Calculated properties

Calculations on a free-standing 0.75 nm thick (100) film of RuAl in Pm-3m (5 atomic layers, both faces Al-terminated, with 5.6 O atoms/nm² adsorbed in an ordered layer on the top face) with r2SCAN meta-GGA (remark: this method missed its lab check on elements' work functions) yield a WF (avg. of top and bottom faces) of 3.88 eV. With rev-vdW-DF2, we obtain for NH adlayer/MoSi2(10-11) (hexagonal phase, Si-terminated) (supercell area of 1.07 nm²) (remark: the surface itself rearranges; at best metastable in rev-vdW-DF2) a φ (coverage 18.7 nm⁻²) of 2.63 eV and an average net Bader charge on each adsorbate at 18.7 nm^-2 of -1.47 e. With rev-vdW-DF2, we obtain for adsorbed NH on the Co/Si-terminated (110) surface of CoSi2 (supercell area of 1.21 nm²) (remark: the surface itself rearranges; the thin slab's top layer has slid) a φ (coverage 15.7 nm⁻²) of 2.62 eV and an average net Bader charge on each adsorbate at 15.7 nm^-2 of -1.47 e. Calculations on a suspended (001)-oriented film, 0.64 nm in thickness, of titanium disilicide in Fddd, No. 70 (slab of 3 atomic planes plus an ordered array of 5.1 nitrogen adatoms per nm² on the upper face, indexed with a shortest and c longest) with r2SCAN meta-GGA (remark: this method missed its lab check on elements' work functions) yield a WF (avg. of top and bottom faces) of 4.04 eV. Calculations on H/W(110) with 28.3 H atoms nm⁻² adsorbed on the originally clean surface (0.85 nm² supercell) with rev-vdW-DF2//r2SCAN+rVV10 (remark: r2SCAN+rVV10 missed its lab check on level shifts) yield a φ of 4.56 eV and a shift in work function (ΔΦ) caused by the surface modification of -0.44 eV. With rev-vdW-DF2, we obtain for an adlayer of MoCp on Mo/N-terminated β-Mo2N(001) (supercell area of 1.08 nm²) a φ (coverage 4.6 nm⁻²) of 3.39 eV and an average net Bader charge on each adsorbate at 4.6 nm^-2 of -0.02 e. With rev-vdW-DF2, we obtain for an adlayer of IrCp on Ir(211) (supercell area of 1.82 nm²) (remark: a forced packing, past saturation) a φ (coverage 4.9 nm⁻²) of 4.05 eV and an average net Bader charge on each adsorbate at 4.9 nm^-2 of -0.04 e. Calculations on an adlayer of dmbd on Ru(10-11) (0.93 nm² cell, dmbd: 2,3-dimethylbutadiene) with rev-vdW-DF2 yield a φ (coverage 1.1 nm⁻²) of 4.22 eV, an average net Bader charge on each adsorbate at 1.1 nm^-2 of -0.43 e, a φ (coverage 2.2 nm⁻²) of 3.67 eV, an average net Bader charge on each adsorbate at 2.2 nm^-2 of -0.51 e, a φ (coverage 3.2 nm⁻²) of 3.42 eV and an average net Bader charge on each adsorbate at 3.2 nm^-2 of -0.60 e. Calculations on a freestanding 1.73-nm-diameter nanowire oriented along the [111] direction of columbium in Im-3m, No. 229 (37-atom repeat unit) with RPBE on rescaled r2SCAN geometries (remark: this method missed its lab check on elements' work functions) yield an electron work function of 4.04 eV. Calculations on an adlayer of atomic H on Cu(111) (0.9 nm² cell) with rev-vdW-DF2 yield a φ (coverage 1.1 nm⁻²) of 5.01 eV, an average net Bader charge on each adsorbate at 1.1 nm^-2 of -0.27 e, a φ (coverage 4.4 nm⁻²) of 5.04 eV, an average net Bader charge on each adsorbate at 4.4 nm^-2 of -0.27 e, a φ (coverage 6.7 nm⁻²) of 5.05 eV and an average net Bader charge on each adsorbate at 6.7 nm^-2 of -0.26 e. With r2SCAN+rVV10, we obtain for F/Mo(100) with 7.6 F atoms nm⁻² adsorbed on the originally clean surface (0.79 nm² supercell) (remark: r2SCAN+rVV10's magnetism here may be an artefact; this method missed its lab check on level shifts) a φ of 5.35 eV and a shift in work function (ΔΦ) caused by the surface modification of 1.20 eV. Calculations on a freestanding 1.07-nm-diameter nanowire oriented along the [110] direction of rhodium monosilicide in P213, No. 198 (46 atoms/cell, cell formula Rh23Si23) with PBEsol on rescaled r2SCAN geometries (remark: this method missed its lab check on elements' work functions) yield an electron work function of 4.72 eV. With r2SCAN+rVV10, we obtain for Fe adatom on freestanding N-doped divacancy graphene with 4 N atoms substituted at the vacancy edge (relaxed adsorbed position, 70 atoms per periodic cell of the sheet) a work function of the atom-bearing side of 4.17 eV. With RPBE//r2SCAN+rVV10, we obtain for initially bare TiN(100), after replacing 8.4 N per nm² by 3 F each (0.71 nm² cell) (remark: a rebuilt layer, which a real surface needn't reach) a φ of 4.48 eV and a shift in work function (ΔΦ) caused by the surface modification of 1.85 eV. With r2SCAN+rVV10, we obtain for a lone Co atom on a free-standing graphene sheet with a 555777-type double vacancy (relaxed adsorbed position, 70 atoms per periodic cell of the sheet) a work function of the atom-bearing side of 4.19 eV. Calculations on a freestanding 1.35-nm-diameter nanowire oriented along the [100] direction of copper dialuminide in I4/mcm, No. 140 (60 atoms/cell, cell formula Al40Cu20) with PBEsol on rescaled r2SCAN geometries (remark: this method missed its lab check on elements' work functions; partly reconstructed from the ideal cut) yield an electron work function of 4.38 eV. With r2SCAN meta-GGA, we obtain for a suspended (11-20)-oriented film, 1.17 nm in thickness, of tantalum(III) nitride in P-6m2, No. 187 (thickness of 8 atomic planes) (remark: this method missed its lab check on elements' work functions; magnetic here, unlike the bulk, perhaps spuriously) an electron work function of 4.25 eV. Calculations on a suspended (110)-oriented film, 0.4 nm in thickness, of cobalt monoaluminide in Pm-3m, No. 221 (thickness of 2 atomic planes) with RPBE on rescaled PBEsol geometries (remark: this method missed its lab check on elements' work functions) yield an electron work function of 4.49 eV. With rev-vdW-DF2, we obtain for an adlayer of CH3C on Hf/N-terminated HfN(100) (1.03 nm² cell) (remark: the program warned about an electronic state) a φ (coverage 3.9 nm⁻²) of 2.86 eV, an average net Bader charge on each adsorbate at 3.9 nm^-2 of -0.61 e, a φ (coverage 4.9 nm⁻²) of 2.88 eV, an average net Bader charge on each adsorbate at 4.9 nm^-2 of -0.56 e, a φ (coverage 5.8 nm⁻²) of 3.08 eV and an average net Bader charge on each adsorbate at 5.8 nm^-2 of -0.55 e. With r2SCAN+rVV10, we obtain for an inhibitor layer of ethanol (bound by EtOH → C2H5O* + ½ H2) on bare Co(0001) (1.47 nm² cell, 0.7 molecules per nm²) an E_vac − E_F of 4.60 eV. With rev-vdW-DF2, we obtain for an adlayer of dmap on Ni-terminated δ-Ni2Si(100) (axes b < a < c) (1.57 nm² cell, dmap: 1-dimethylamino-2-propoxide) a φ (coverage 2.5 nm⁻²) of 2.85 eV, an average net Bader charge on each adsorbate at 2.5 nm^-2 of -0.75 e, a φ (coverage 3.2 nm⁻²) of 2.87 eV and an average net Bader charge on each adsorbate at 3.2 nm^-2 of -0.76 e. With r2SCAN+rVV10, we obtain for a coherent epitaxial Hf film on Nb(100) (3 ML thick) an E_vac − E_F of 4.12 eV, a d_min between first-ML atoms and substrate Nb of 2.95 Å, an abs(m_s) per atom in the topmost layer, Hirshfeld partitioning of 0.45 μ_B and a d-band center of the top layer relative to the Fermi level of 1.72 eV. With r2SCAN+rVV10, we obtain for a coherent epitaxial Pd film on Ir(110) (1 ML) an E_vac − E_F of 4.80 eV, a d_min between first-ML atoms and substrate Ir of 2.69 Å, a Bader atomic charge averaged over the first layer of -0.02 e, an abs(m_s) per atom in the topmost layer, Hirshfeld partitioning of 0.02 μ_B and a d-band center of the top layer relative to the Fermi level of -2.27 eV. Calculations on a suspended (100)-oriented film, 0.61 nm in thickness, of scandium trialuminide in Pm-3m, No. 221 (3 atomic layers, Al-terminated on both sides, ordered O adlayer of 6 atoms/nm² on the top surface) with PBEsol on rescaled r2SCAN geometries (remark: this method missed its lab check on elements' work functions) yield a WF (avg. of top and bottom faces) of 4.83 eV.